HfTiO4 (space group P-421m) was studied in PET-OMat-S+D3(BJ) (machine-learned potential), where its volume equals 11.5 Å³ per atom.
Within r2SCAN+D3(BJ), the potassium rubidium thallium oxide KRbTl2O2 (space group Cm, #8) (-1.6% biaxial strain in the (010) plane) is found to have a lowest optical phonon at the zone centre (negative if imaginary) of 54.10 cm⁻¹, a mean electronic relative permittivity of 4.672 and a long-wavelength refractive index (mean over directions) of 2.162.